Simulation summary

[PBEsol] HfN (P63/mmc): electronic DOS in a window of about ±0.2 eV centered on the Fermi energy = 0.142 states/eV per atom
[LDA] NiAuSn2 (Pmmn), (100) surface, 3.8 Å film: electronic DOS in a window of about ±0.2 eV centered on the Fermi energy = 0.669 states/eV per atom
[TASK] LaScRhSi2 (I-4m2), (100) facet, 4.2-Å-thick slab (remark: doubtful): electronic DOS in a window of about ±0.2 eV centered on the Fermi energy = 0.525 states/eV per atom
[PBEsol] Sc3BC3, (110) film, film thickness ~12 Å, plane indexed on the ordered lattice: electronic DOS in a window of about ±0.2 eV centered on the Fermi energy = 0.288 states/eV per atom
[LDA] Co2PdNi (P-6m2), (11-20) facet, 7.7-Å-thick slab: electronic DOS in a window of about ±0.2 eV centered on the Fermi energy = 1.297 states/eV per atom, spin polarization P close to the Fermi level = -78.82 %, largest on-site spin moment = 1.888 μ_B
[PBEsol] LaRuIrB2 (I-4m2), (100) facet, 5.9-Å-thick slab (remark: doubtful): electronic DOS in a window of about ±0.2 eV centered on the Fermi energy = 0.605 states/eV per atom
[v2-sregTM] CaPdCuZn (R3m): electronic DOS in a window of about ±0.2 eV centered on the Fermi energy = 0.419 states/eV per atom, average Fermi velocity = 7.606 10⁵ m/s
[optB86b-vdW] Ca2Ag, (10-10) film, ~7 Å thick, outermost Ca replaced by La: electronic DOS in a window of about ±0.2 eV centered on the Fermi energy = 1.331 states/eV per atom
[HSE06] AuBi2As, (11-20) film, about 10 Å thick (on the ordered crystal's own axes), with Cu for the outermost Au (remark: doubtful): electronic DOS in a window of about ±0.2 eV centered on the Fermi energy = 0.354 states/eV per atom
[HSE06+D3(BJ)] NbMo4SSe9 (Cm), sheet, number of layers: 1: electronic DOS in a window of about ±0.2 eV centered on the Fermi energy = 0.340 states/eV per atom
[r2SCAN] MgGa2 (P63/mmc), (0001) facet, 10.2-Å-thick slab: electronic DOS in a window of about ±0.2 eV centered on the Fermi energy = 0.317 states/eV per atom
[PBEsol] Ti4AgZn, (110) film, ~8 Å thick, outermost Ag replaced by Au: electronic DOS in a window of about ±0.2 eV centered on the Fermi energy = 0.979 states/eV per atom, spin polarization P close to the Fermi level = 11.34 %, largest on-site spin moment = 0.842 μ_B
[r2SCAN] NaCl-type RuH: electronic DOS in a window of about ±0.2 eV centered on the Fermi energy = 0.556 states/eV per atom, average Fermi velocity = 6.194 10⁵ m/s
[HSE06] Ag3Sn (P63/mmc): electronic DOS in a window of about ±0.2 eV centered on the Fermi energy = 0.239 states/eV per atom
[r2SCAN] Ba2PdGa2, (001) film, ca. 11 Å thick, in the ordered crystal's own setting, outermost Ga sites occupied by In: electronic DOS in a window of about ±0.2 eV centered on the Fermi energy = 0.813 states/eV per atom
[r²SCAN+D3(BJ)+SOC] Hf2CuGa (Fm-3m): electronic DOS in a window of about ±0.2 eV centered on the Fermi energy = 0.289 states/eV per atom, average Fermi velocity = 3.070 10⁵ m/s
[LDA] TiZn6 (R-3m), (0001) facet, 20.7-Å-thick slab: electronic DOS in a window of about ±0.2 eV centered on the Fermi energy = 0.457 states/eV per atom
[PBEsol] Ti4C2O (C2/m): electronic DOS in a window of about ±0.2 eV centered on the Fermi energy = 0.384 states/eV per atom
[r2SCAN] HfZr4C4N (I4/mmm): electronic DOS in a window of about ±0.2 eV centered on the Fermi energy = 0.148 states/eV per atom
[HSE06] Ta5Co (Cmmm), (010) facet, 13.3-Å-thick slab: electronic DOS in a window of about ±0.2 eV centered on the Fermi energy = 0.699 states/eV per atom
[HSE03] ZnInGa, (001) film, ca. 12 Å thick, in the ordered crystal's own setting, outermost Ga sites occupied by Al (remark: doubtful): electronic DOS in a window of about ±0.2 eV centered on the Fermi energy = 0.322 states/eV per atom
[HSE06] TaW2Mo8 (C2/m), (110) facet, 4.1-Å-thick slab: electronic DOS in a window of about ±0.2 eV centered on the Fermi energy = 0.561 states/eV per atom
[r2SCAN] ScPdSi (P-6m2), (11-20) surface, 10.6 Å film (remark: doubtful: the cells may differ in a second way, such as a distortion that only some of them made, so their differences needn't come from the stated change): electronic DOS in a window of about ±0.2 eV centered on the Fermi energy = 0.424 states/eV per atom
[r2SCAN] ScCoTiSi2 (C2/m): electronic DOS in a window of about ±0.2 eV centered on the Fermi energy = 0.522 states/eV per atom